DFT results

Calculations on monoclinic ZrO$_{2}$, space group P21/c, with Ce substituted on 12.5% of the cation sublattice (stress-free, one quasi-random Zr28Ce4O64 cell) with r2SCAN+rVV10 yield an ε$_{r}$^S (static, mean) of 21.5, a smallest principal static relative permittivity, strain-clamped of 18.7, a second-largest principal static permittivity at constant strain of 21.7 and a largest principal static dielectric constant at fixed strain of 24.0.
Calculations on the IrCl(CO)* → IrCl* + CO* step on the Si-terminated IrSi(011) surface, indexed with b < a < c with harmonic transition-state theory on RPBE//rev-vdW-DF2 yield a log10 of the rate constant of the forward reaction in s⁻¹ at 200 °C of 3.8, a log10 of the rate constant of the forward reaction in s⁻¹ at 300 °C of 5.4, a log10 of the rate constant of the forward reaction in s⁻¹ at 400 °C of 6.5 and a log10 of the reverse rate coefficient in s⁻¹ per surface site at 300 °C, for unit coverages of the reacting species of 11.2.
With rev-vdW-DF2, we obtain for the reaction NH3* + Cl* → NH2* + HCl* on Si-terminated HfSi(210) (axes b < c < a) (remark: this method missed its lab check; freeing the products takes more than this barrier; a reactant or product has no intact minimum) a ΔE‡ from the separately adsorbed reactants of 2.07 eV.
Calculations on an adlayer of Cp on Al/Sc-terminated Al3Sc(111) (2.03 nm² cell) with rev-vdW-DF2 (remark: the surface itself rearranges) yield a φ (coverage 3.0 nm⁻²) of 4.02 eV, a Δq$_{Bader}$ per adsorbate (mean, negative for electron gain) at 3.0 nm⁻² of -0.62 e, a φ (coverage 3.4 nm⁻²) of 4.08 eV and a Δq$_{Bader}$ per adsorbate (mean, negative for electron gain) at 3.4 nm⁻² of -0.63 e.